compound & space group & theory & result \\
\hline
LaBiOSeS(001) surface & P4/nmm, #129 & r2SCAN+rVV10 & surface energy per unit area 0.31 J/m^2 \\
cobalt germanide (Co$_{5}$Ge) & P2$_{1}$/m, #11 & r2SCAN & magnetization M 1.44 μ_B/atom \\
molybdenum boride (Mo$_{3}$B$_{2}$) & P4/mbm, #127 & r2SCAN+DMFT at 600 K with a fixed double counting, paramagnetic & DMFT bandgap E$_{g}$ in the PM phase 0.0 eV; DMFT mass enhancement 1.09; DMFT electronic specific heat coefficient per formula unit 5.8 mJ/(mol K²); largest DMFT instantaneous on-site magnetic moment (z component) 1.71 μB; maximum single-axis long-lived local moment of the paramagnetic phase from DMFT 0.07 μB \\
Sr$_{3}$MgGeP$_{4}$ & P2$_{1}$/c, #14 & r2SCAN & formation energy -1.02 eV/atom \\
manganese vanadium telluride (Mn$_{2}$VTe$_{5}$) & C2/c, #15 & r2SCAN+rVV10 & formation energy -0.45 eV/atom \\
Mn-Ru compound MnRu$_{3}$ & P6$_{3}$/mmc, #194 & r2SCAN & magnetization M 0.29 μ_B/atom \\
Nb-Au-Sn compound NbAuSn$_{2}$ & P3$_{1}$, #144 & r2SCAN & volume 21.1 Å³ per atom \\
calcium vanadium phosphide (Ca$_{5}$VP$_{4}$) & P2$_{1}$/m, #11 & r2SCAN & calculated density 2.60 g/cm3; E$_{hull}$ (compound itself excluded from the hull) 187 meV per atom; energy of cohesion 3.95 eV/atom \\